amorphous SiO2 with 4.1 OH per nm², reaction O-[C5H10F3Si]* + MoO2Cl2 → O-MoOCl2(O[C5H10F3Si])* at a full inhibitor layer of (dimethylamino)dimethyl(3,3,3-trifluoropropyl)silane (bound by SiMe2(C2H4CF3)(NMe2) + H* → SiC5H10F3* + C2H7N; 2.1 per nm²), 1.45 nm² cell by r2SCAN+rVV10 (remark: an unconfirmed saddle; one patch of a glass that a learned potential made; the slab has a lower form) → Bader charge of the reacting Si atom at the transition state 3.00 e, Bader charge of the reacting Mo atom at the transition state 2.51 e
W(110) (clean surface), reaction C8H20NSi* → CH2* + C7H18NSi* at a full inhibitor layer of (tert-butyl)(dimethylamino)dimethylsilane (bound by SiMe2(tBu)(NMe2) → SiC8H20N* + ½ H2; 2.0 per nm²), 1.48 nm² supercell by r2SCAN+rVV10 → Bader charge of the reacting Si atom at the transition state 2.38 e, Bader charge of the reacting C atom at the transition state -1.04 e, Bader charge of the reacting N atom at the transition state -1.45 e
β-Si3N4(0001) with 6.0 Si-H and 6.0 NH per nm², reaction MoF6 → MoF5* + F* (opening one of the surface's Si-N bonds), 1.50 nm² cell by r2SCAN+rVV10 → Bader charge of the reacting Si atom at the transition state 3.13 e, Bader charge of the reacting N atom at the transition state -1.99 e, Bader charge of the reacting Mo atom at the transition state 3.03 e, Bader charge of the reacting F atom at the transition state -0.81 e
Ru(0001) (clean surface), reaction C12H28NSi* → CH2* + C11H26NSi* at a full inhibitor layer of (dimethylamino)dimethyl(octyl)silane (bound by SiMe2(nOct)(NMe2) → SiC12H28N* + ½ H2; 1.9 per nm²), 1.57 nm² supercell by r2SCAN+rVV10 (remark: some of the layer's molecules broke further as it was packed; the reference surface relaxed to a lower form) → Bader charge of the reacting Si atom at the transition state 2.58 e, Bader charge of the reacting C atom at the transition state -0.89 e, Bader charge of the reacting N atom at the transition state -1.39 e
a-Al2O3 with an OH site density of 7.2 sites/nm², reaction O-[C4H11Si]* + MoO2Cl2 → O-MoOCl2(O[C4H11Si])* at a full inhibitor layer of butylsilane (bound by SiH3(nBu) + H* → SiC4H11* + H2; 2.7 per nm²), less one molecule per cell,, 1.11 nm² supercell by r2SCAN+rVV10 (remark: an unconfirmed saddle; one patch of a glass that a learned potential made; the slab has a lower form) → Bader charge of the reacting Si atom at the transition state 2.98 e, Bader charge of the reacting Mo atom at the transition state 2.57 e
Mo(110) (clean surface), reaction C6H17N2Si* → CH2* + C5H15N2Si* at a full inhibitor layer of bis(dimethylamino)dimethylsilane (bound by SiMe2(NMe2)2 → SiC6H17N2* + ½ H2; 2.0 per nm²), 1.54 nm² supercell by r2SCAN+rVV10 → Bader charge of the reacting Si atom at the transition state 2.68 e, Bader charge of the reacting C atom at the transition state -1.17 e